{"compound": "NbCo3NiAg", "space_group": "R3m, rhombohedral", "method": "optPBE-vdW", "calculated VBM–CBM gap [eV]": 0.00}
{"compound": "ScSnO", "space_group": "P4/nmm, tetragonal", "method": "PBEsol", "N(E) within ~0.2 eV of E_F [states/eV per atom]": 0.258}
{"compound": "AgCuPS4", "space_group": "I-4, tetragonal", "method": "MACE-MPA-0 (machine-learned potential)", "volume [Å3/atom]": 22.1}
{"compound": "CuAu-I-type MnPd", "method": "PET-OMat-S (machine-learned potential)", "remark": "not the ground state; without LO-TO splitting", "highest phonon wavenumber at q = 0 (without LO–TO splitting) [1/cm]": 203}
{"compound": "Fe2Mo", "space_group": "P63/mmc", "method": "PBEsol", "remark": "doubtful", "length of lattice vector a [angstrom]": 4.612, "c lattice constant [angstrom]": 7.634, "theoretical density [g cm⁻³]": 9.807, "avg. NN distance r_NN [angstrom]": 2.413, "shortest Fe nearest-neighbour distance [angstrom]": 2.251, "longest Fe–neighbour distance in the first coordination sphere [angstrom]": 2.361, "observed": "a = 4.745, c = 7.734 Å (MgZn2 type, X-ray diffraction)"}
{"compound": "Cd3Pb3Se2Te4", "space_group": "Cm, monoclinic", "system": "constrained to the Cd3Hg3Se2Te4 lattice", "method": "HSE06", "avg. NN distance r_NN [angstrom]": 2.847, "⟨d⟩ from the Pb site to its 4 NNs [angstrom]": 3.172}
{"compound": "GeBiSbS4", "system": "sheet", "method": "optB88-vdW", "E_vac − E_VBM [eV]": 5.72}
{"compound": "FeCoAs", "space_group": "P-62m, hexagonal", "method": "rSCAN", "remark": "doubtful", "volume [Å3/atom]": 12.4}
{"compound": "GdCuF6", "space_group": "R-3m, rhombohedral", "method": "PBEsol+SOC", "remark": "doubtful: the gap is so narrow that the bands may be inverted", "harmonic average of the effective mass of holes over crystal directions [m_e]": 1.422}
{"compound": "Hf3Ta2WN6", "space_group": "P3m1, trigonal", "method": "PBEsol", "length of lattice vector a [angstrom]": 2.996, "c lattice constant [angstrom]": 16.61, "theoretical density [g cm⁻³]": 14.98, "avg. NN distance r_NN [angstrom]": 2.186}
{"compound": "C8H5BrN2O6", "space_group": "P-1, triclinic", "method": "rVV10", "frequency of the lowest Γ-point optical mode (negative values denote imaginary frequencies) [1/cm]": 31.94}
{"compound": "Pd5Sn", "space_group": "Pmmn, orthorhombic", "method": "BLYP", "remark": "doubtful: it includes the strain energy of another functional's geometry", "formation enthalpy [eV/atom]": -0.19}